Formula; Case; Theory; Remark; ¹¹¹Cd isotropic hyperfine coupling constant [MHz]; Axial hyperfine parameter b of ¹¹¹Cd (defined by A∥ = a + 2b) [MHz]
GaN; defect pair of a P substitutional on N and a Cd substitutional on Ga (P_N–Cd_Ga), charge 0, spin 1/2, about Cs symmetry, nucleus: Cd with 3 N at 2.12 to 2.13 Å and 1 P at 2.42 Å, part of the defect, 2.42 Å from the atom with the most spin; HSE06 hybrid DFT; the isotropic part lacks core polarization; 300; -77.1